- CaMg₃Cr₈F₄₈ (P-1, No. 2): r2SCAN+U+rVV10 G 16 GPa, E 39 GPa
- Ca₃Al₂O₆ (C3A) (P1, No. 1): HSE06 hybrid DFT computed E_g (direct) 5.13 eV, density 2.95 g/cm3, E_compound − E_competing phases 56 meV per atom [expt.: Ca3Al2O6 (Pa-3): density = 3.04 g/cm³ (293 K)]
- ordered Hg₀.₅Cd₀.₅Te (P-4m2, No. 115), H interstitial: a hydrogen-like model (on r2SCAN+rVV10's band mass) (remark: a hydrogen-like estimate) min(E_T − E_V, E_C − E_T) for the deepest defect level 0.00 eV, position of the defect's donor level below E_CBM 0.00 eV
- (010) InAl₂Sb₃ surface (Cc, No. 9), sites: 1: the study of adsorption in the RPA (on RPBE's orbitals and r2SCAN's structures) adsorption energy ΔE_ads of H at the random-phase approximation (RPA) level 0.54 eV
- TbNiAs (P-6m2): r2SCAN meta-GGA (remark: 4f moments left out) net spin moment 0.00 μ_B/atom
- USb₂O₆ (C2/m, No. 12): r2SCAN+U+rVV10 density 7.26 g/cm3, E_compound − E_competing phases 7 meV per atom
- (115) Ni₁₅Cu₄Ga surface (P4/mmm, No. 123): RPBE energy of hydrogen adsorption with the revised Perdew–Burke–Ernzerhof (RPBE) functional -0.57 eV, RPBE-calculated adsorption energy E_ads for CH₃ 0.75 eV, E_ads(H) − E_ads(CH₃) (RPBE) -1.32 eV
- BaSi (barium monosilicide) (Cmcm, No. 63): r2SCAN+rVV10 density 4.42 g/cm3, atomization energy per atom 4.08 eV/atom, D(E_F) 0.246 per eV per atom [expt.: density = 4.433 g/cm³ (X-ray)]
- HgCd₂S₃ (Cc, No. 9), Na substitutional on Hg: the study of a defect (r2SCAN+rVV10, against HSE06's band edges) defect formation enthalpy at mid-gap E_F under the growth conditions most favourable to the defect 0.69 eV
- Hf11N12 (P-1): DFT (PBEsol) volume per atom 11.8 Å^3/atom
- half-Heusler LuPtBi (F-43m, No. 216): r2SCAN meta-GGA enthalpy of formation -1.10 eV/atom
- Ti₄TaN₄ (I4/m, No. 87): r2SCAN+rVV10 G 164 GPa, E 410 GPa